Formula  System  Theory  Remark  Result
low-cristobalite SiO2(101) carrying 4.9 single silanol (≡Si–OH) sites per nm²  etch step (*O)SiF3 + FNO(g) → *ONO + SiF4(g) (FNO breaking the last Si-O back bond; once the site has reacted with 2 HF), 1.63 nm² cell  HSE06-D3(BJ)//r2SCAN+rVV10  r2SCAN+rVV10 missed its lab check on barriers; a lower path may exist; the saddle may be that of another motion  activation energy Ea with respect to the adsorbed reactant state 0.64 eV; TS energy relative to isolated reactants 0.21 eV; activation energy of the reverse reaction starting from the adsorbed products 0.39 eV
otherwise H-passivated Ge(001)-2×1 surface  reaction Ge2H6(g) → GeH3* + GeH3* (dissociative adsorption; GeH3 goes to the Ge atom and GeH3 to the P atom) at the two atoms of one dimer (bare Ge and bare P), 2.56 nm² cell  HSE06-D3(BJ)//r2SCAN+rVV10  r2SCAN+rVV10 missed its lab check on barriers  energy barrier measured from the adsorbed state 0.71 eV; ETS relative to separated reactants 0.19 eV; reverse barrier 1.03 eV; overall energy barrier (largest rise from any state to a later one) 0.71 eV